Computed values

wurtzite zinc monoxide (space group P63mc), Rh-for-Zn substitution (Rh_Zn), charge +1, spin 1, about C3v symmetry, nucleus: Zn with 4 O at 1.94 to 2.01 Å, 2.99 Å from the atom with the most spin, mean of 3 alike
functional: PBEsol on HSE06 geometries
quadrupole coupling eQVzz/h of ⁶⁷Zn: 20.2 MHz
net spin on the atom (in its Voronoi cell): 0.001 electrons

the aqueous cleavage of the Si-Si bond of Si(OH)F-Si on an edge of a ten-atom cage cut from silicon and capped with H, as on a (100) face (a cluster model of silicon) by water (helped by H3PO4), 3 further explicit waters, etchant at 1 mol/L, associative path
functional: r2SCAN-D4/SMD//B3LYP-D4
remark: this method missed its lab check; in ωB97M-V/SMD it lies below a neighboring minimum, so is no barrier from that side
Gibbs energy of the first transition state relative to the separated reactants (Si-O forms and H transfer, 25 °C): 66.2 kJ/mol

reaction Ir(EtCp)(cod)* → Ir(cyclo[C(CHCH3)CHCHCHCH])(cod)* + H* on Ir(211) precovered with 1.1 (EtCp) per nm², 1.82 nm² cell, cod: 1,5-cyclooctadiene
functional: harmonic transition-state theory on optB88-vdW//rev-vdW-DF2
remark: the same calculation in rev-vdW-DF2 missed its lab check on clean surfaces' barriers; the layer rearranges into a higher form than its reference, and a lower one may exist; the search may have missed a lower arrangement of the layer; any barrier to entering the layer is left out; may be too fast, as any rise to the separated fragments isn't counted
log10 of the reaction probability per collision from the gas (300 °C, if the layer doesn't block it): 0.0

α-quartz silicon(IV) oxide, B-for-Si substitution adjacent to a Hf-for-Si substitution (B_Si–Hf_Si), minimum-energy configuration at every charge state
functional: HSE
remark: not checked against measurements
transition level above valence band (0/-1): 2.04 eV
pressure coefficient of the transition level's height above the valence band (0/-1): 7 meV/GPa
pressure coefficient of the transition level's depth below the conduction band (0/-1): 98 meV/GPa

amorphous mixed oxide of indium, gallium and zinc in the atomic proportions 3:2:1, O atom (bonded to 3 In and 1 Ga; 2.49 Å from the defect) at an O vacancy holding one H (charge -1; as H on metal; the missing O was bonded to 2 In, 1 Ga and 1 Zn; nearest metals Ga at 1.6 Å, In at 2.1 Å, In at 2.2 Å, Zn at 2.9 Å and Zn at 3.0 Å)
functional: HSE06 on r2SCAN geometries
remark: such values missed their lab check; a learned potential made the glass; it may ionize in a larger cell; metals trap two of the electrons, and in HSE06 such forms are almost never as stable as charge +1
quadrupole coupling C_Q of ¹⁷O: -2.16 MHz

polar orthorhombic ZrO2 (No. 29) with Al on 6.25% of cation sites, filling adjacent cation planes perpendicular to the b axis one after another, and compensating vacancies on 1.56% of O sites, σ = 0, Zr30Al2O63 cell, lowest unconstrained +P → −P path found for 32 f.u.
functional: GGA-PBEsol
remark: not checked against measurements
switching barrier: 7.5 meV per formula unit

O vacancy with added N near the amorphous ZrO2/amorphous Al2O3 interface, within non-crystalline Al2O3, 0.1 Å from interface no. 1
functional: HISS
remark: one site in one model; includes a wider rearrangement of the stack; not checked against measurements
binding energy (positive if bound) relative to a free N atom (charge -1 before and after): 8.65 eV
binding energy (positive if bound) relative to a free N atom (Fermi level at the CBM of amorphous ZrO2): 8.62 eV

CCHCHCC adsorbed on the Al/Co-terminated (110) surface of CoAl precovered with Al at 13.2 nm⁻², 0.91 nm² of surface per periodic cell
functional: rev-vdW-DF2
net Bader charge on the adsorbate: -3.03 e
work function change on adsorption: -0.39 eV
highest harmonic wavenumber of the adsorbate: 3082 cm-1

tetragonal lead(II) titanate (space group P4mm), Mn interstitial defect (Mn_i)
functional: r2SCAN with HSE06 band edges
remark: a lower state may be missing; less sure for a partly filled d or f shell; the host's gap is unsure
transition level above valence band (+3/+2): 1.71 eV
transition level below conduction band (+3/+2): 1.35 eV
transition level above valence band (+2/+1): 2.95 eV
transition level below conduction band (+2/+1): 0.10 eV

cubic diamond (carbon), substitutional Sn impurity adjacent to a single vacancy (Sn_C–v_C), spin-polarized, total moment 1 μB at charge state -1 and 0 μB at charge state -2
functional: r²SCAN
mass-weighted displacement ΔQ between the charge states (-1/-2): 0.12 amu^½ Å
largest displacement of an atom between the charge states (-1/-2): 0.01 Å

clean Cu(111), C atom (in CO; bonded to O, and to 3 Cu of the surface) of the adsorbed product of the step CCTBA → CO* + C11H10Co2O5* (CCTBA dissociates at its Co-C bond), adsorbed at an areal density of 1.14/nm²
functional: RPBE ΔSCF on r2SCAN+rVV10 geometries
remark: its lab check passed, but had no case like this; the product may have lower forms
core-level C 1s binding energy (from the Fermi level, calibrated to one measured line): 285.52 eV

(2×1)-reconstructed silicon (100) surface with one fluorine atom bonded to each dimer atom, one impact of a neutral 25 eV Cl atom, normal incidence at 0 K, aimed 0.1 Å off the highest Si, the path missing an F 1.5 Å above the top by 0.59 Å and a top-level Si by 0.10 Å, z measured downward from the host's highest atom, negative above it
functional: r2SCAN molecular dynamics
remark: one trajectory, not a mean
kinetic energy of the slab (at 34.1 fs): 15.67 eV
kinetic energy of the slab (at 44.4 fs): 16.49 eV
kinetic energy of the slab (at 140.9 fs): 6.16 eV
kinetic energy of the slab (at 251.8 fs): 8.16 eV
kinetic energy of the slab (at 338 fs): 7.51 eV
kinetic energy of the slab (at 456.8 fs): 5.73 eV